* theta-CuAl2 in I4/mcm, Ag on Cu's site: RPBE (remark: not checked against measurements) lowest principal value of the elastic dipole (positive if it expands the crystal) 4.9 eV, middle principal value of the elastic dipole (positive if it expands the crystal) 4.9 eV, highest principal value of the elastic dipole (positive if it expands the crystal) 6.5 eV
* amorphous gallium-zinc oxide (5:1 Ga:Zn), O atom (neighbours Ga at 1.82 Å (which has 4 O), Ga at 1.84 Å (5 O), Ga at 1.90 Å (4 O); 2.58 Å from the defect) at interstitial H (charge -1; as H on metal; nearest metals Ga at 1.6 Å, Ga at 2.5 Å, Ga at 2.8 Å, Ga at 3.0 Å and Ga at 3.3 Å): HSE06 ΔSCF on r²SCAN geometries (remark: not checked against measurements; a learned potential made the glass; usually not the lowest form at this charge; without the cell's charged background, about 0.2 eV higher per unit of positive charge) core-level O 1s binding-energy shift (relative to its element's mean in the defect-free film) -0.50 eV
* first intermediate in the aqueous cleavage of the Ge-O bond of Ge(OH)3-OGe(OH)3 (a cluster model of GeO2) by two HF, 3 further explicit waters, etchant at 1 mol/L, its parts already together, associative path; at this point: adduct: ωB97M-V/SMD//B3LYP-D4 Ge-O Wiberg bond order (bond to the leaving group) 0.54, intrinsic atomic orbital charge on the central Ge 1.77 e, intrinsic atomic orbital charge on the leaving O -0.94 e, Ge-F Wiberg bond order (new bond) 0.49
* near-interface regular Zn–O bond, a-HfO₂ on a-InGaZn₄O₇, 0.2 Å into the amorphous HfO2 from interface 1, total charge 0, reaction: Zn-O + H2 → Zn-H + H-O: r²SCAN (remark: one path at one site in one model; an end point may not be fully relaxed; the reactants have a lower arrangement; only H's modes are counted; not checked against measurements) zero-point correction to the forward barrier (with hydrogen) -0.079 eV, zero-point correction to the forward barrier (with deuterium) -0.056 eV, zero-point correction to the reverse barrier (with hydrogen) -0.091 eV, zero-point correction to the reverse barrier (with deuterium) -0.064 eV, zero-point correction to the reaction energy (with hydrogen) 0.012 eV, zero-point correction to the reaction energy (with deuterium) 0.008 eV
* individual Cu atom on the (0001) surface of Ru: r²SCAN+rVV10 (remark: the program warned about an electronic state) energy in the hcp hollow less that in the fcc hollow -0.047 eV
* an O vacancy near the interface of amorphous ZrO2 on amorphous Al2O3, 0.9 Å into the amorphous Al2O3 from interface 1, at a site bonded to 2 Al + 1 Zr: TASK (remark: one site in one model; shallow levels aren't counted; includes a wider rearrangement of the stack; a lower structure may be missing) stable charge with the Fermi level at the VBM of amorphous ZrO2 2 e, stable charge with the Fermi level at the CBM of amorphous ZrO2 0.00 e
* gas-phase oxidative addition of SiH₄ to RhCl(PF₃) to form RhH(SiH₃)Cl(PF₃): transition-state theory with Eckart tunneling on r²SCAN-D4//ωB97X-D3(BJ) (remark: the same calculation in ωB97M-V missed its lab check on rates; needs a change of spin, so may be far slower; may be far slower at low pressure; a path in another spin may be far faster) log10 of the rate constant in cm³ molecule⁻¹ s⁻¹ (100 °C, triplet path, high-pressure limit) -12.2, log10 of the rate constant in cm³ molecule⁻¹ s⁻¹ (200 °C, triplet path, high-pressure limit) -12.2, log10 of the rate constant in cm³ molecule⁻¹ s⁻¹ (300 °C, triplet path, high-pressure limit) -12.2, log10 of the rate constant in cm³ molecule⁻¹ s⁻¹ (400 °C, triplet path, high-pressure limit) -12.1
* bimolecular gas-phase insertion step SiF₂ + HfCl₄ → Hf(SiClF₂)Cl₃: CCSD(T)//ωB97X-D3(BJ) (remark: the same calculation in ωB97M-V missed its lab check on activation energies; DFT didn't confirm the whole path; its basis overbinds saddles with such heavy atoms, so the barrier is probably too low) transition-state enthalpy at 298 K (relative to the separated reactants, singlet path, step 1 of 2) -27.2 kJ/mol
* HZO in Pc, C–H complex (C(O)–Hᵢ), polar orthorhombic phase, Hf and Zr in alternate (001) planes, charge -3, at a 4-fold site of O, C1 symmetry, local vibrational mode: the 2nd highest of 4: r²SCAN (remark: the structure may be metastable in r2SCAN) isotope shift of the harmonic wavenumber (D in place of the defect's H) -350.5 cm-1, harmonic H/D wavenumber ratio (D in place of the defect's H) 1.378
* gaseous RhCl3, name: rhodium trichloride: CCSD(T)//ωB97X-D3(BJ) (remark: not checked against measurements; a ground state's spin is unsure; spin-contaminated) vertical electron affinity 2.99 eV
* non-crystalline SiO₂ with 4.1 surface OH groups per square nanometer, reaction Ru(tmm)(CO)3 → Ru(tmm)(CO)2* + CO (Ru(tmm)(CO)3 = tricarbonyl(trimethylenemethane)ruthenium) at a full inhibitor layer of HCOOH (bound by HCOOH + OH* → CHO2* + H2O; 4.1 per nm²), less one molecule per cell,, slab cell with a surface area of 1.45 nm²: r²SCAN+rVV10 (remark: not checked against measurements; one patch of a glass that a learned potential made; the slab has a lower form) transition-state energy (relative to the separated reactants) 1.33 eV, activation barrier (from the adsorbed state) 1.92 eV, shift of the transition-state energy by the inhibitor (inhibited less uninhibited surface, each at its best site) 0.29 eV, reaction energy (from the separated reactants to the adsorbed products) 1.15 eV, reaction energy (from the separated reactants to the separated products) 1.33 eV
* the reaction CH2NH2* → CHNH2* + H* on Si-terminated C54-TiSi2(111): rev-vdW-DF2 (remark: this method missed its lab check) activation barrier from the adsorbed reactant 0.96 eV
* otherwise H-covered 4H-SiC(000-1), reaction CH3* + H* → CH2* + H2(g) (elimination from an adsorbed fragment; the group's H leaves with the other site's H) at two neighbouring top atoms (C-CH3 and C-H), 0.98 nm² cell: r²SCAN+rVV10 (remark: its k-points omit Γ, so the gap may be too wide) lowest unoccupied level of the slab (after the step, with any gaseous product gone, relative to vacuum) -3.08 eV
* non-crystalline Al₂O₃ with 7.2 surface OH groups per square nanometer, reaction [C6H5N]H* + Ru(EtCp)2 → [C6H5N]Ru(EtCp)* + EtCpH (Ru(EtCp)2 = bis(ethylcyclopentadienyl)ruthenium) at a full inhibitor layer of aniline (bound by aniline + OH* → C6H6N* + H2O; 4.5 per nm²), less one molecule per cell,, slab cell with a surface area of 1.11 nm²: HSE06-D3(BJ)//r²SCAN+rVV10 (remark: not checked against measurements; a higher saddle may lie on the way; one patch of a glass that a learned potential made; the slab has a lower form) transition-state energy (relative to the separated reactants) 3.41 eV
* MoO2(HBr)(NH) adsorbed on Mo/N-terminated β-Mo2N(001): r²SCAN+rVV10//rev-vdW-DF2 (remark: the same calculation in rev-vdW-DF2 missed its lab check; some starts fell apart, so it may be short-lived) formation energy (against Mo(s), HBr(g), NH3(g), H2O(g) and H2(g)) -2.98 eV
* bare wurtzite ZnO(10-10), ordered monolayer of the thiol C8H18S (R-SH → RS* + H*, R = octyl, H* on a surface anion): optB88-vdW on rev-vdW-DF2 geometries (remark: not checked against measurements; a small difference, which magnifies errors) reaction energy per added molecule (on going from 2.98 to 3.98 per nm², negative if favourable) -2.5 eV, reaction energy per added molecule (on going from 3.98 to 4.47 per nm², negative if favourable) -2.0 eV
* HCN surface species on an Al₃Ta(110) slab with aluminum termination: rev-vdW-DF2 zero-point energy change on adsorption 0.04 eV, net Bader charge on the adsorbate -2.44 e, work function change on adsorption (one adsorbate per 1.4 nm²) 0.03 eV, highest harmonic wavenumber of the adsorbate 2766 cm-1
* elementary step CH₂CH* → CH₂C* + H* at the Co/Si-terminated (110) surface of CoSi₂: optB88-vdW//rev-vdW-DF2 (remark: the same calculation in rev-vdW-DF2 missed its lab check) activation barrier from the adsorbed reactant 1.31 eV
* adlayer of acac on Al-terminated RuAl(100), 1.07 nm² cell, acac: acetylacetonate: RPBE//rev-vdW-DF2 (remark: not checked against measurements; lies above a mixture of thinner and denser layers in rev-vdW-DF2) mean formation energy per adsorbate (1.9 per nm², against CH4(g), H2O(g) and H2(g)) 4.67 eV
* hydroxylated bixbyite In2O3(111), with 3.4 bridging OH per nm², after adsorbing 2.3 HCl per nm², reaction HCl(g) → HCl(surface, split or whole), 1.78 nm² cell: rev-vdW-DF2//r²SCAN+rVV10 (remark: not checked against measurements; a rebuilt layer, which a real surface needn't reach) mean reaction energy (from zero up to this coverage) -1.64 eV, mean reaction energy (from 1.1 per nm² up to this coverage) -1.40 eV
* gas-phase ion-pair formation e⁻ + Si(NMe2)4 → Si(NMe2)3⁺ + NMe2⁻ + e⁻: r²SCAN-D4//ωB97X-D3(BJ) (remark: not checked against measurements) thermochemical threshold energy at 0 K 8.42 eV
* gaseous RhI(CO)2⁻, doublet, anion of: dicarbonyliodorhodium: ωB97X-D3(BJ) zero-point energy 0.425 eV, lowest harmonic wavenumber 22 cm-1, highest harmonic wavenumber 2044 cm-1
* a-InGaZnO₄, In atom (bonded to 6 O at 2.09 to 2.47 Å), sample 5, generated by quenching, no defect introduced: HSE06 on r²SCAN geometries (remark: such values missed their lab check, which had only other elements; a learned potential made the glass) quadrupole coupling C_Q of ¹¹⁵In 141 MHz
* Zr5Pb3Sn in P63/mcm, r2SCAN structure: PBEsol + Boltzmann transport with a constant mean free path (remark: the same calculation in r2SCAN missed its lab check; so anisotropic that a polycrystal's value can lie far from the mean) apparent carrier density from the size of the mean Hall coefficient at 295 K 2.13 ×10²² cm⁻³, Hall mobility at 295 K per nm of mean free path 1.23 cm²/(V s)